Simulation summary

InSb in I4/m by TM (remark: doubtful: it includes the strain energy of another functional's geometry) → formation energy per atom 0.02 eV atom⁻¹; vs measured: InSb (F-43m): formation enthalpy -30.5 kJ/mol (298.15 K)
CdPb$_{2}$Se$_{6}$Sn$_{3}$ in C2/m by LDA (remark: doubtful: it includes the strain energy of another functional's geometry) → formation energy per atom -0.45 eV atom⁻¹
Ta3Nb2CN4 in P-6m2 by HSE06 (remark: doubtful: it includes the strain energy of another functional's geometry) → formation energy per atom -1.09 eV atom⁻¹
AsGa$_{2}$Lu$_{2}$P$_{2}$Sb in P2 by HSE06 → formation energy per atom -0.58 eV atom⁻¹
Cd$_{6}$S$_{7}$Zn in R3m by r2SCAN → formation energy per atom -0.83 eV atom⁻¹
NiPtSi in P4/nmm by r2SCAN → formation energy per atom -0.66 eV atom⁻¹
BNi$_{6}$Si$_{2}$ in P$\bar{6}$2m by BLYP (remark: doubtful: it includes the strain energy of another functional's geometry) → formation energy per atom -0.29 eV atom⁻¹
CuGe$_{2}$P$_{3}$ in Imm2 by PBEsol → formation energy per atom -0.11 eV atom⁻¹